Simulation summary

When an O atom (bonded to 2 Si at 1.62 to 1.65 Å with an angle of 139°; 3.3 Å from the defect's centre; 0.6 Å into the amorphous SiO2 from the Si/SiO2 interface at the channel's lower face) at a Si dangling bond (backed by three Si, a centre of the Pb family) (charge 0; spin moment 1 μB; 0.9 Å into the Si from the Si/SiO2 interface at the channel's lower face) in a stack of Si(110)/SiO2/HfO2 stack is calculated with PBEsol ΔSCF on HSE06 geometries (remark: atoms' shifts narrowly missed their lab check; one small model of the interface), the contribution of initial-state effects to the oxygen 1s XPS shift compared with the same atom without the defect is 0.02 eV and the screening part of the defect-induced O 1s core-level shift (same atom, with vs. without the defect) is -0.01 eV.

When an O atom (in C9H24HfN3O3; bonded to O and C; accepting 2 H bonds from O) of the adsorbed product of the step O-Hf(NEtMe)3* + O3 → O-Hf(NEtMe)2(NMeCHMe-OOOH)* (earlier: Hf(NEtMe)4 binds at O-H and loses NEtMe as HNEtMe) on (101) face of alpha-cristobalite SiO2 carrying 4.9 hydroxyls per square nanometre as single silanols (coverage = 0.61/nm2) is calculated with r²SCAN ΔSCF on r²SCAN+rVV10 geometries (remark: not checked against measurements; the product may have lower forms), the initial-state O 1s CLS vs O bonded to O in O3(g) is -0.94 eV.

When an O atom (bonded to H and C, and to Ti of the surface; donating an H bond to N) of intact adsorbed EtOH on bare TiN (100) substrate (coverage = 0.86/nm2) is calculated with r²SCAN ΔSCF on r²SCAN+rVV10 geometries (remark: not checked against measurements), the initial-state part of the O 1s shift (relative to O bonded to H and C in gaseous EtOH, after adding the adsorbate-free surface's work function) is 1.11 eV.

We ran r²SCAN ΔSCF on r²SCAN+rVV10 geometries on a surface O atom (bonded to 3 Al, and to Mo of the adsorbate; 0.2 Å below the adsorbate-free surface's top heavy atom) beside the adsorbed product of the step MoF6 → MoF5* + F* on bare alpha-Al2O3 (0001) (coverage = 0.73/nm2) (remark: its lab check passed, but had no case like this; the product may have lower forms) and found that its O 1s CLS in the initial-state approximation, relative to the substrate peak is 1.79 eV.